Simulation summary

Calculations on Fm-3m ThN(100) on P-31m Ta2N(10-10) with r2SCAN+rVV10 yield an ideal work of separation of 4.60 J m⁻², a shortest interfacial contact distance of 2.16 Å and a contact potential of -1.78 eV.
Calculations on barium oxide (100) (Fm-3m) on cadmium telluride (110) (F-43m) with r2SCAN+rVV10 yield an ideal work of separation of 0.47 J m⁻², a shortest interfacial contact distance of 2.18 Å and an interface dipole Δ of -2.07 eV.